{"compound": "ordered Ti₀.₅Zr₀.₅Zn", "space_group": "P4/mmm, tetragonal", "method": "DFT-HSE06", "remark": "without LO-TO splitting", "top zone-centre optical mode [1/cm]": 240}
{"compound": "GaAlB2N4", "space_group": "Pm", "system": "-3% biaxial strain in the (010) plane", "method": "DFT-PBEsol", "calculated energy band gap [eV]": 4.0}
{"compound": "Ni₆GeAs", "space_group": "P4/mmm, tetragonal", "method": "PET-OMat-S (machine-learned potential)", "cell volume per atom [Å³/atom]": 11}
{"compound": "PtCu3", "space_group": "Pm-3m", "method": "WC", "electronic DOS in a window of about ±0.2 eV centered on the Fermi energy [states/eV per atom]": 0.501, "mean Fermi speed [10⁵ m/s]": 5.449}
{"compound": "Hf₃ZrCN₃", "space_group": "Pm3̄m, cubic", "method": "DFT (LDA)", "E_form [eV/atom]": -1.9}
{"compound": "AuInPd", "space_group": "F4̄3m, cubic", "method": "DFT-PBEsol", "electronic DOS in a window of about ±0.4 eV centered on the Fermi energy [states/eV per atom]": 0.449, "largest normal-mode wavenumber at the simulation cell's Brillouin-zone center [1/cm]": 173.2}
{"compound": "Pb2GeSiS8", "space_group": "C2/m", "method": "HSE12s", "calculated minimum vertical band gap [eV]": 0.472}
{"compound": "TiPt", "space_group": "P2₁/m, monoclinic", "method": "v2-sregTM", "electronic DOS in a window of about ±0.2 eV centered on the Fermi energy [states/eV per atom]": 0.852, "mean Fermi speed [10⁵ m/s]": 3.571}
{"compound": "Rh₃Ga", "space_group": "Fmmm, orthorhombic", "method": "DFT-PBEsol", "electronic DOS in a window of about ±0.4 eV centered on the Fermi energy [states/eV per atom]": 0.875, "largest normal-mode wavenumber at the simulation cell's Brillouin-zone center [1/cm]": 257.2}
{"compound": "Cu₆AuAl", "space_group": "P6̄m2, hexagonal", "method": "DFT-PBEsol", "remark": "doubtful", "electronic DOS in a window of about ±0.2 eV centered on the Fermi energy [states/eV per atom]": 0.254}
{"compound": "titanium", "space_group": "P6/mmm, hexagonal", "system": "+1.2% axial strain in the [11̄00] direction", "method": "PET-MAD-S 1.6 (machine-learned potential)", "wavenumber of the lowest-lying optical phonon at the Brillouin zone centre (negative if imaginary) [1/cm]": 147.6}
{"compound": "Au₂CdGeSeSTe₂", "space_group": "Cm, monoclinic", "method": "DFT-PBEsol", "cell volume per atom [Å³/atom]": 27}
{"compound": "BaCu₂Al", "space_group": "R3̄m, rhombohedral", "method": "PET-MAD-S 1.6 (machine-learned potential)", "remark": "without LO-TO splitting", "top zone-centre optical mode [1/cm]": 304}
{"compound": "As₃AlN₃P", "space_group": "P3m1, trigonal", "method": "DFT-r2SCAN", "mass per unit volume [g cm⁻³]": 3.806, "average distance from each atom to its closest neighbor [Å]": 2.064, "a-axis lattice constant [Å]": 3.322, "unit-cell edge length c [Å]": 14.83, "mean first-shell distance at the As site [Å]": 2.225}
{"compound": "ordered SnHg₂Se₂.₅Te₀.₅", "space_group": "P3m1, trigonal", "method": "PET-OMAD-S (machine-learned potential)", "wavenumber of the lowest-lying optical phonon at the Brillouin zone centre (negative if imaginary) [1/cm]": 16.85}
{"compound": "ScRh₂CuB", "space_group": "P4/mmm, tetragonal", "method": "PET-OMat-S (machine-learned potential)", "remark": "without LO-TO splitting", "top zone-centre optical mode [1/cm]": 601}